{"formula": "Ni2CuTe6", "sg": "C2/m", "xc": "HSE06+D3(BJ)", "density of electronic states g(E) within roughly 0.4 eV on either side of the Fermi level [states/eV per atom]": 0.427}
{"formula": "Pt4HfSr2Ge3", "sg": "No. 21", "case": "gold incorporated on the platinum sublattice (AuPt) (site 1 of 3), on 1 of 12 sublattice sites", "xc": "LDA", "density of electronic states g(E) within roughly 0.4 eV on either side of the Fermi level [states/eV per atom]": 0.555}
{"formula": "Ag2CdSiS3Se", "sg": "Cm", "case": "(010) surface, 7.8 Å film", "xc": "WC", "valence band maximum below the vacuum level [eV]": 5.86}
{"formula": "Ti2Mo8Ge3Si3", "sg": "P1", "case": "neutral Si vacancy (site 2 of 2), 32-atom cell", "xc": "PBEsol", "remark": "doubtful: it relaxed to a cell whose proportions differ from the given one's by over 8%", "density of electronic states g(E) within roughly 0.4 eV on either side of the Fermi level [states/eV per atom]": 0.579}